At the PBEsol level, Ni₈Sb (001) in I4/mmm (t_film = 3.6 Å) shows a magnetic moment per atom of 0.40 Bohr magnetons per atom.
According to r2SCAN, GdScSi in I4/mmm has a magnetic moment per atom of 2.69 Bohr magnetons per atom.
According to PBEsol, Ba₂LaRuS₃O₃ in Fmm2 has a magnetic moment per atom of 0.20 Bohr magnetons per atom.
According to LDA, Fe₄Co₅ in I4/mmm has a magnetic moment per atom of 2.14 Bohr magnetons per atom.
At the TASK level, CsErS₂ (112̄0) in R3̄m (t_film = 4.0 Å) shows a magnetic moment per atom of 0.75 Bohr magnetons per atom.
At the LDA level, RbTiSe₂ in C2/c shows a magnetic moment per atom of 0.25 Bohr magnetons per atom.
According to r2SCAN, the (100) surface of RhAg2F8 in C2/m (14.5 Å film) (remark: doubtful: the cells may be in different spin or electronic states, so their differences needn't come from the stated change) has a magnetic moment per atom of 0.19 Bohr magnetons per atom.
According to r2SCAN, the (100) surface of LaVNiP2 in I-4m2 (3.8 Å film) has a magnetic moment per atom of 0.40 Bohr magnetons per atom.
At the HISS level, a sheet of TiV2Se6 in C2/m (2 layers) (remark: doubtful: the cells may be in different spin or electronic states, so their differences needn't come from the stated change) shows a magnetic moment per atom of 0.29 Bohr magnetons per atom.
At the r2SCAN level, MnIr₂Ni₆ (001) in P1̄ (t_film = 21.6 Å) (remark: not the ground state) shows a magnetic moment per atom of 0.98 Bohr magnetons per atom.
At the r2SCAN level, Ir₂CoAl (112̄0) in P3m1 (t_film = 8.1 Å) shows a magnetic moment per atom of 0.52 Bohr magnetons per atom.
At the r2SCAN level, CrMnNi₄ in Amm2 (remark: doubtful) shows a magnetic moment per atom of 0.33 Bohr magnetons per atom.
At the BEEF-vdW level, the (10-11) surface of Fe7Pt6 in R-3m (12.2 Å film) shows a magnetic moment per atom of 1.67 Bohr magnetons per atom.
According to optB88-vdW, LiBa₂RuO₆ (110) in Fm3̄m (t_film = 8.5 Å) has a magnetic moment per atom of 0.09 Bohr magnetons per atom.
At the PBEsol level, ordered Zr₁.₅Ti₂.₅CoAg₃ in I4mm (remark: doubtful: it relaxed to a cell whose proportions differ from the given one's by over 8%) shows a magnetic moment per atom of 0.06 Bohr magnetons per atom.
At the r2SCAN level, MnNi₃Ga₂ (101̄0) in P3̄m1 (t_film = 3.5 Å) shows a magnetic moment per atom of 0.76 Bohr magnetons per atom.
At the HSE06 level, Ag₂FeCuAs₂O₈ in P4̄ (remark: doubtful: it relaxed to a cell whose proportions differ from the given one's by over 8%) shows a magnetic moment per atom of 0.36 Bohr magnetons per atom.
At the HISS level, CrAu₈Ag₂ (001) in P1̄ (t_film = 7.6 Å) (remark: not the ground state) shows a magnetic moment per atom of 0.41 Bohr magnetons per atom.
According to optPBE-vdW, ordered CrFe₂Al₀.₅Ga₀.₅ in P4̄m2 (remark: doubtful) has a magnetic moment per atom of 0.57 Bohr magnetons per atom.
According to r2SCAN, Co₁₀CuNi in Cm has a magnetic moment per atom of 1.53 Bohr magnetons per atom.
According to PBEsol, Fe₃Co₈Pd₂ in C2/m has a magnetic moment per atom of 1.67 Bohr magnetons per atom.
At the r2SCAN level, TlCdCrCl₆ in P312 shows a magnetic moment per atom of 0.33 Bohr magnetons per atom.
According to PBEsol, CrIn₂S₄ in Imma has a magnetic moment per atom of 0.46 Bohr magnetons per atom.
According to mTASK, a sheet of CrPS3Te in C2/m (1 layer) has a magnetic moment per atom of 0.50 Bohr magnetons per atom.